Simulation summary

PET-MAD-S 1.6 (machine-learned potential) run on AuAg9In2 [Cmmm] finished: lowest zone-center optical phonon frequency (negative if imaginary) = 42.69 cm^-1
r2SCAN meta-GGA run on KMgH3 [Pm-3m, no. 221], (001)-plane biaxial strain: +0.75% finished: lowest zone-center optical phonon frequency (negative if imaginary) = 191.2 cm^-1
AM05 run on Mo2TiNbN4 [Pmmm, no. 47] finished: lowest zone-center optical phonon frequency (negative if imaginary) = -306.9 cm^-1
PET-OMAD-S (machine-learned potential) run on ordered Ge1.5Si1.5N4 [R3, no. 146] finished: lowest zone-center optical phonon frequency (negative if imaginary) = 164.3 cm^-1
PET-MAD-S 1.6 (machine-learned potential) run on Lu6AuHg [Pm-3, no. 200] finished: lowest zone-center optical phonon frequency (negative if imaginary) = 22.29 cm^-1
PET-MAD-S 1.6 (machine-learned potential) run on B20 CoSi finished: lowest zone-center optical phonon frequency (negative if imaginary) = 187.1 cm^-1
non-SCC DFTB (tight binding) run on SiO2 [Fd-3m, no. 227] finished: lowest zone-center optical phonon frequency (negative if imaginary) = -103.1 cm^-1
GGA-PBE run on CuPt-ordered In0.5Ga0.5P [R3m, no. 160] finished: lowest zone-center optical phonon frequency (negative if imaginary) = 64.22 cm^-1
r2SCAN meta-GGA run on ordered Ta0.5Nb0.5P [Imm2, no. 44], (010)-plane biaxial strain: -1% finished: lowest zone-center optical phonon frequency (negative if imaginary) = 164.2 cm^-1
PET-OMat-S (machine-learned potential) run on LiBiCl6 [R-3, no. 148], uniaxial [0001] strain of +2% finished: lowest zone-center optical phonon frequency (negative if imaginary) = -25.76 cm^-1
MACE-MPA-0 (machine-learned potential) run on La3YN [Pm-3m, no. 221], using the La3InN cell parameters finished: lowest zone-center optical phonon frequency (negative if imaginary) = 48.62 cm^-1
PET-OMat-S (machine-learned potential) run on ordered Ta0.25Nb0.75P [Cmmm, no. 65] finished: lowest zone-center optical phonon frequency (negative if imaginary) = -158.8 cm^-1
GGA-PBEsol run on 4H-SiC, external pressure of 5 GPa finished: lowest zone-center optical phonon frequency (negative if imaginary) = 188.7 cm^-1
PET-OMAD-S (machine-learned potential) run on ordered Ge0.25Si0.75 [P2/m, no. 10], uniaxial [100] strain of +1% finished: lowest zone-center optical phonon frequency (negative if imaginary) = 70.10 cm^-1
SevenNet-l3i5 (machine-learned potential) run on YAlGa [Cmcm, no. 63] finished: lowest zone-center optical phonon frequency (negative if imaginary) = 69.09 cm^-1
Stillinger-Weber (force field) run on MoTe2, 2D form, uniaxial strain of +4.8% parallel to the shortest primitive vector, no Poisson relaxation finished: lowest zone-center optical phonon frequency (negative if imaginary) = 116.6 cm^-1
GGA-PBEsol run on GaAl2P3 [Imm2, no. 44], using the GaAl2As3 cell parameters finished: lowest zone-center optical phonon frequency (negative if imaginary) = 116.9 cm^-1
GGA-PBEsol run on BaCdF2Cl2 [R-3m, no. 166], using the BaHgF2Cl2 cell parameters finished: lowest zone-center optical phonon frequency (negative if imaginary) = -143.2 cm^-1
PBEsol+D3(BJ) run on KZnF3 fluoroperovskite finished: lowest zone-center optical phonon frequency (negative if imaginary) = 126.2 cm^-1, mean electronic dielectric constant ε∞ = 2.415, directionally averaged long-wavelength refractive index = 1.554, birefringence n∥ − n⊥ relative to the optic axis = 0.000; vs experiment: electronic permittivity = 2.34 (cubic perovskite), refractive index = 1.53 (at 589 nm)
GGA-PBE run on InScO3 [R-3c] finished: lowest zone-center optical phonon frequency (negative if imaginary) = -143.5 cm^-1
GGA-PBE run on rhombohedral Sb [R-3m, no. 166], (0001) in-plane biaxial strain of +2%, no out-of-plane cell relaxation finished: lowest zone-center optical phonon frequency (negative if imaginary) = 97.29 cm^-1
GGA-PBE run on InAlO3 [P63/mmc, no. 194], external pressure of 3 GPa finished: lowest zone-center optical phonon frequency (negative if imaginary) = 91.30 cm^-1, mean electronic dielectric constant ε∞ = 3.926, directionally averaged long-wavelength refractive index = 1.982, birefringence n∥ − n⊥ relative to the optic axis = -0.051
GGA-PBEsol run on tetragonal Pt2Si, (110)-plane biaxial strain: +2.4% finished: lowest zone-center optical phonon frequency (negative if imaginary) = 117.5 cm^-1
GGA-PBE run on Na3BrI2 [P-3m1, no. 164], (0001)-plane biaxial strain: +1% finished: lowest zone-center optical phonon frequency (negative if imaginary) = 42.58 cm^-1, mean electronic dielectric constant ε∞ = 3.178
r²SCAN+rVV10 run on B2NP [P-6m2] finished: lowest zone-center optical phonon frequency (negative if imaginary) = -181.0 cm^-1
GGA-PBEsol run on Al4As3Sb [Cm], +3% biaxial strain in the (010) plane finished: lowest zone-center optical phonon frequency (negative if imaginary) = 61.02 cm^-1
PET-MAD-S 1.6+D3(BJ) (machine-learned potential) run on antifluorite K2Se finished: lowest zone-center optical phonon frequency (negative if imaginary) = 124.1 cm^-1
SevenNet-0 (machine-learned potential) run on BaSrHfSnO6 [Pmmm, no. 47] finished: lowest zone-center optical phonon frequency (negative if imaginary) = -54.61 cm^-1
GGA-PBE run on B2 CoAl [Pm-3m], -1% biaxial strain in the (001) plane finished: lowest zone-center optical phonon frequency (negative if imaginary) = 333.3 cm^-1
MACE-MPA-0 (machine-learned potential) run on K2Zn6O7 [P42/mnm, no. 136] finished: lowest zone-center optical phonon frequency (negative if imaginary) = -46.52 cm^-1
DFT-LDA run on InBNP [R3m, no. 160] finished: lowest zone-center optical phonon frequency (negative if imaginary) = 142.6 cm^-1
GGA-PBEsol run on Sr5Cd4Al [P4/mmm, no. 123] finished: lowest zone-center optical phonon frequency (negative if imaginary) = 33.92 cm^-1